third intermediate, H3PO4(aq) cleavage of Si-N in SiF3-NHCH3 (cluster model of SiCN), 3 further explicit waters, etchant at 1 mol/L, associative path; at this point: adduct; B3LYP-D4/C-PCM; Si-N bond distance (bond to the leaving group) 1.932 angstrom
third intermediate in the aqueous cleavage of the Si-N bond of SiF2-NH in the ring SiF2NH(SiH2NH) (a cluster model of silicon nitride) by H3PO4, 3 further explicit waters, etchant at 1 mol/L, associative path; at this point: adduct; B3LYP-D4/C-PCM; Si-N bond distance (bond to the leaving group) 2.112 angstrom; new-bond length d(Si–O) 1.617 angstrom; ∠(new bond, bond to LG) 93 degrees
first transition state for Si-N bond cleavage in the silicon nitride cluster model SiF3-N(SiH3)2 by HF in water, 1 further explicit water, etchant at 1 mol/L, associative path; at this point: Si-F forms and H transfer; B3LYP-D4/C-PCM; Si-N bond distance (bond to the leaving group) 1.694 angstrom; imaginary-mode frequency ν_i (magnitude) 198 cm-1; incipient Si–F bond length 2.185 angstrom; angle between the forming bond and the leaving-group bond 85 degrees
product complex of the gas-phase ligand exchange Ta(N(CH3)2)5 + Si2H6 → TaH(N(CH3)2)4 + CH3N(CH3)SiH2SiH3, total electron spin 0; ωB97X-D3(BJ); Si-N bond distance (bond that forms during the reaction) 1.79 angstrom; MBO of the Si–N bond that forms in the reaction 0.91
second transition state for cleavage of the Si-N bond in the silicon nitride cluster model SiF3-N(SiH3)2 by aqueous OH⁻, 6 further explicit waters, etchant at 1 mol/L, associative path; at this point: Si-O forms; B3LYP-D4/C-PCM; Si-N bond distance (bond to the leaving group) 1.780 angstrom; imaginary-mode frequency ν_i (magnitude) 90 cm-1; incipient Si–O bond length 2.420 angstrom; angle between the forming bond and the leaving-group bond 176 degrees
first intermediate in the aqueous cleavage of the Si-N bond of Si(NH2)F2-N(SiH3)2 (a cluster model of silicon nitride) by two HF, 3 further explicit waters, etchant at 1 mol/L, its parts already together, associative path; at this point: adduct; B3LYP-D4/C-PCM; Si-N bond distance (bond to the leaving group) 1.721 angstrom
second intermediate (INT2) in Si-N bond cleavage by OH⁻(aq) in silicon nitride represented by the cluster Si(NH2)3-NH2, 6 further explicit waters, etchant at 1 mol/L, associative path; at this point: adduct; B3LYP-D4/C-PCM; Si-N bond distance (bond to the leaving group) 1.826 angstrom; new-bond length d(Si–O) 1.677 angstrom; ∠(new bond, bond to LG) 93 degrees
second intermediate in the aqueous cleavage of the Si-N bond of Si(NH2)2(OH)-N(SiH3)2 (a cluster model of silicon nitride) by HO2⁻ (keeping its O-O bond), 3 further explicit waters, etchant at 1 mol/L, associative path; at this point: adduct; B3LYP-D4/C-PCM; Si-N bond distance (bond to the leaving group) 2.064 angstrom
fourth intermediate in the aqueous cleavage of the Si-N bond of Si(SiH3)2(NH2)-NHSiH3 (a cluster model of silicon-rich nitride) by OH⁻, 3 further explicit waters, etchant at 1 mol/L, associative path; at this point: adduct; B3LYP-D4/C-PCM; Si-N bond distance (bond to the leaving group) 2.008 angstrom
second transition state in the aqueous cleavage of the Si-N bond of Si(OPO(OH)2)(OH)2-NHSiH3 (a cluster model of nitride in phosphoric acid) by HO2⁻ (keeping its O-O bond), 3 further explicit waters, etchant at 1 mol/L, associative path; at this point: Si-N breaks; B3LYP-D4/C-PCM; Si-N bond distance (bond to the leaving group) 2.576 angstrom; imaginary-mode frequency ν_i (magnitude) 120 cm-1
fourth transition state in the aqueous cleavage of the Si-N bond of Si(NH2)F2-NHSiH3 (a cluster model of silicon nitride) by HO2⁻ (keeping its O-O bond), 3 further explicit waters, etchant at 1 mol/L, associative path; at this point: H transfer; B3LYP-D4/C-PCM; Si-N bond distance (bond to the leaving group) 1.907 angstrom; imaginary-mode frequency ν_i (magnitude) 800 cm-1
initial intermediate in the rupture of the Si-N bond of Si(NH2)2F-NHSiH3, a molecular model of silicon nitride, by the OH⁻ anion in water, 6 further explicit waters, etchant at 1 mol/L, associative path; at this point: adduct; B3LYP-D4/C-PCM; Si-N bond distance (bond to the leaving group) 1.751 angstrom; new-bond length d(Si–O) 1.788 angstrom; ∠(new bond, bond to LG) 93 degrees